crystal; system; method; remark; log10 D (cm²/s) at 100 °C, q = +2; log10 D (cm²/s) at 200 °C, q = +2; log10 D (cm²/s) at 300 °C, q = +2; log10 D (cm²/s) at 400 °C, q = +2
oxygen vacancy in 1:3:2 amorphous In-Ga-Zn oxide (In:Ga:Zn cation ratio); structure 4, 168 atoms per cell; DD-PBE0 + transition-state theory with r²SCAN prefactors; "a learned potential made the glass; not checked against measurements; corrected for the glass's own relaxation"; -22.7; -18.1; -15.1; -13.0